DFT results

| Formula | Case | Theory | Remark | Result |
|---|---|---|---|---|
| one P atom filling a single Ni vacancy 2.1 Å beneath the Al/Ni-terminated (110) facet of NiAl | - | BEEF-vdW on rescaled rev-vdW-DF2 geometries | the same calculation in rev-vdW-DF2 missed its lab check on pure metals | substitution energy of P for Ni (P referenced to gas-phase PH$_3$ minus 3/2 H$_2$, Ni to ferromagnetic bulk Ni) 1.51 eV; segregation energy E$_{seg}$ with respect to the same type of site at a depth of 4.2 Å (negative if this site is favoured) -0.56 eV |
| RuCp2 adsorbed on α-cristobalite SiO2(101) with 4.9 Si-CH3 per nm² | coverage 0.61 per nm², intact | RPA@PBEsol//r²SCAN+rVV10 | not checked against measurements | adsorption energy, defined as E(adsorbate/surface) − E(surface) − E(free adsorbate) -0.39 eV |